InGaZnO4 (amorphous, low density, 4.75 g/cm³), O atom (bonded to 1 In, 1 Ga and 1 Zn at 1.84 to 2.08 Å), quenched sample no. 7, free of defects; LAK on r2SCAN geometries (remark: such values missed their lab check; a learned potential made the glass); nuclear quadrupole coupling constant C_Q of ¹⁷O 5.10 MHz
amorphous In-Ga-Zn oxide (In:Ga:Zn = 2:1:2), O atom (bonded to 1 Ga and 3 Zn; 1.88 Å from the defect) at an O vacancy holding one H (charge -1; as H on metal; the missing O was bonded to 2 In and 2 Zn; nearest metals Zn at 2.0 Å, In at 2.1 Å, In at 2.3 Å, Zn at 2.4 Å and Ga at 2.7 Å); r2SCAN (remark: such values missed their lab check; a learned potential made the glass; it may ionize in a larger cell; metals trap two of the electrons, and in HSE06 such forms are almost never as stable as charge +1); nuclear quadrupole coupling constant C_Q of ¹⁷O -2.14 MHz; electric field gradient asymmetry parameter 0.85
a-InGaZnO (In:Ga:Zn = 1:1:2), O atom (bonded to 1 Ga and 2 Zn; 3.22 Å from the defect) at interstitial H (charge +1; as a hydroxyl; nearest metals Ga at 2.4 Å, Ga at 2.6 Å, In at 2.8 Å, Zn at 3.1 Å and In at 3.3 Å); LAK on r2SCAN geometries (remark: such values missed their lab check; a learned potential made the glass); nuclear quadrupole coupling constant C_Q of ¹⁷O 4.03 MHz
a-InGaZnO (In:Ga:Zn = 2:1:1), O atom (bonded to 1 In, 1 Ga and 1 Zn; 2.85 Å from the defect) at an O vacancy (charge 0; the missing O was bonded to 1 In and 2 Ga; nearest metals In at 1.5 Å, Ga at 1.7 Å, Ga at 2.8 Å, Zn at 3.2 Å and Zn at 3.3 Å); LAK on r2SCAN geometries (remark: such values missed their lab check; a learned potential made the glass); nuclear quadrupole coupling constant C_Q of ¹⁷O 4.73 MHz
a-InGaZnO (In:Ga:Zn = 3:1:1), O atom (bonded to 3 In and 1 Ga; 3.37 Å from the defect) at interstitial H (charge -1; as H on metal; nearest metals In at 2.0 Å, In at 2.0 Å, In at 2.8 Å, In at 2.9 Å and In at 3.0 Å); r2SCAN (remark: such values missed their lab check; a learned potential made the glass; usually not the lowest form at this charge; includes a lasting rearrangement of the glass); nuclear quadrupole coupling constant C_Q of ¹⁷O 2.35 MHz; electric field gradient asymmetry parameter 0.44